DFT results

PBEsol + non-self-consistent spin-orbit coupling on rescaled r2SCAN geometries gives a free-standing (100) slab, 3.15 nm thick, of OsAl [Pm3̄m] (thickness 21 atomic layers, two Al-terminated surfaces, T = 300 K, I ∥ [011]) (remark: not checked against measurements) a Sharvin conductance per unit width with E_F shifted by -0.2 eV of 47.1 G₀/nm, a Sharvin conductance per unit width with E_F shifted by -0.1 eV of 44.6 G₀/nm, a Sharvin conductance per unit width with E_F shifted by +0.1 eV of 39.2 G₀/nm and a Sharvin conductance per unit width with E_F shifted by +0.2 eV of 36.3 G₀/nm.

RPBE on rescaled r2SCAN geometries gives a free-standing (0001) slab, 1 nm thick, of Cu₂Al₃ [P3̄m1] ([112̄0] transport at 300 K, 10 atomic layers, two Al-terminated surfaces with an as-cut outer Al–Cu interlayer distance of 0.95 Å) (remark: not checked against measurements) a Sharvin conductance per unit width of 10.6 G₀/nm, a ballistic conductance per unit cross-sectional area of 0.811 ×10¹⁵ S/m², a ballistic conductance per unit area relative to bulk of 1.33 and a CRTA conductivity divided by the bulk value at identical τ of 1.15.

PBEsol on rescaled r2SCAN geometries gives a free-standing (100) slab, 1.22 nm thick, of PtAl [P2₁3] (10 atomic layers, Al/Pt termination on both surfaces, each cut 0.92 Å above the next Al/Pt layer, ordered O adlayer on the top surface at 4.2 atoms/nm², T = 300 K, transport along the lower-conductance in-plane <100> direction) (remark: not checked against measurements) a Sharvin conductance per unit width of 3.65 G₀/nm, a ballistic conductance per unit cross-sectional area of 0.233 ×10¹⁵ S/m², a ballistic conductance per unit area relative to bulk of 1.11, a CRTA conductivity divided by the bulk value at identical τ of 0.873 and a ballistic conductance normalized to the clean-film value in the same crystallographic direction of 0.731.

PBEsol on rescaled r2SCAN geometries gives a free-standing (101̄0) slab, 2.99 nm thick, of Pt₂Al₃ [P3̄m1] (thickness 25 atomic layers, two Al-terminated surfaces, T = 300 K, I ∥ [12̄10]) (remark: not checked against measurements) a Sharvin conductance per unit width of 16.1 G₀/nm, a ballistic conductance per unit cross-sectional area of 0.418 ×10¹⁵ S/m², a ballistic conductance per unit area relative to bulk of 0.862 and a CRTA conductivity divided by the bulk value at identical τ of 0.781.

PBEsol on rescaled r2SCAN geometries predicts that a free-standing 0.65 nm thick (0001) film of Os [P63/mmc] (3 atomic layers, with 7.7 Cl atoms/nm² adsorbed in an ordered layer on the top face, 300 K, current along [1-100]) (remark: not checked against measurements; the adsorbed atoms are so close that they probably repel and overlap) has a Sharvin conductance per unit width with E_F shifted by -0.2 eV of 10.9 G₀/nm, a Sharvin conductance per unit width with E_F shifted by -0.1 eV of 10.6 G₀/nm, a Sharvin conductance per unit width with E_F shifted by +0.1 eV of 10.1 G₀/nm and a Sharvin conductance per unit width with E_F shifted by +0.2 eV of 10.1 G₀/nm.

RPBE on rescaled r2SCAN geometries predicts that a free-standing 0.7 nm thick (112) film of Al3Hf [I4/mmm] (D022 structure, 3 atomic layers, 300 K, current along [1-10]) (remark: not checked against measurements) has a Sharvin conductance per unit width with E_F shifted by -0.2 eV of 4.57 G₀/nm, a Sharvin conductance per unit width with E_F shifted by -0.1 eV of 4.72 G₀/nm, a Sharvin conductance per unit width with E_F shifted by +0.1 eV of 4.16 G₀/nm and a Sharvin conductance per unit width with E_F shifted by +0.2 eV of 3.68 G₀/nm.

r²SCAN predicts that a free-standing (111) slab, 1.91 nm thick, of TaN [Fm3̄m] (thickness 15 atomic layers, two Ta-terminated surfaces, T = 300 K, I ∥ [101̄]) (remark: not checked against measurements) has a Sharvin conductance per unit width of 23.5 G₀/nm, a ballistic conductance per unit cross-sectional area of 0.957 ×10¹⁵ S/m², a ballistic conductance per unit area relative to bulk of 0.581 and a CRTA conductivity divided by the bulk value at identical τ of 0.395.

r²SCAN predicts that a free-standing 0.59 nm thick (001) film of TaAs [I41md] (4 atomic layers, unlike faces with the top one Ta-terminated, with 8.4 N atoms/nm² adsorbed in an ordered layer on the top face, 300 K, current along the less conductive in-plane <100> axis) (remark: not checked against measurements) has a Sharvin conductance per unit width of 4.44 G₀/nm, a ballistic conductance per unit cross-sectional area of 0.587 ×10¹⁵ S/m², a ballistic conductance per unit area relative to bulk of 14.4 and a CRTA conductivity divided by the bulk value at identical τ of 7.62.

RPBE on rescaled r2SCAN geometries predicts that a free-standing (110) slab, 2.95 nm thick, of WSi₂ [I4/mmm] (13-atomic-layer film with current flowing along [11̄1̄] at 300 K) (remark: not checked against measurements) has a Sharvin conductance per unit width with E_F shifted by -0.2 eV of 12.1 G₀/nm, a Sharvin conductance per unit width with E_F shifted by -0.1 eV of 10.5 G₀/nm, a Sharvin conductance per unit width with E_F shifted by +0.1 eV of 9.84 G₀/nm and a Sharvin conductance per unit width with E_F shifted by +0.2 eV of 9.92 G₀/nm.

r²SCAN gives a free-standing (101) slab, 1.88 nm thick, of Os₂Al₃ [I4/mmm] (31-layer slab, Al-terminated on both sides, outermost Al–Al interlayer spacing 0.59 Å before relaxation, transport along [11̄1̄] at 300 K) (remark: not checked against measurements; magnetic here, unlike the bulk, perhaps spuriously; functionals differ widely on its moments) a Sharvin conductance per unit width with E_F shifted by -0.2 eV of 6.02 G₀/nm, a Sharvin conductance per unit width with E_F shifted by -0.1 eV of 5.69 G₀/nm, a Sharvin conductance per unit width with E_F shifted by +0.1 eV of 4.45 G₀/nm and a Sharvin conductance per unit width with E_F shifted by +0.2 eV of 4.53 G₀/nm.

r²SCAN predicts that a free-standing 0.37 nm thick (010) film of Ni2Si [Pnma] (2 atomic layers, 300 K, current along [001]) (remark: not checked against measurements) has a Sharvin conductance per unit width of 5.09 G₀/nm, a ballistic conductance per unit cross-sectional area of 1.07 ×10¹⁵ S/m², a ballistic conductance per unit area relative to bulk of 1.76 and a CRTA conductivity divided by the bulk value at identical τ of 1.42.

PBEsol on rescaled r2SCAN geometries predicts that a free-standing (101̄0) slab, 0.76 nm thick, of Ti [P6₃/mmc] (6 atomic planes, top and bottom Ti-terminated and truncated 0.85 Å above the next plane, [0001] transport at 300 K) (remark: not checked against measurements; a lower magnetic state may have been missed; the relaxation wasn't fully converged; functionals differ widely on its moments) has a Sharvin conductance per unit width of 7.32 G₀/nm, a ballistic conductance per unit cross-sectional area of 0.752 ×10¹⁵ S/m², a ballistic conductance per unit area relative to bulk of 1.02, a CRTA conductivity divided by the bulk value at identical τ of 0.685 and a majority-spin fraction of the ballistic conductance of 56 %.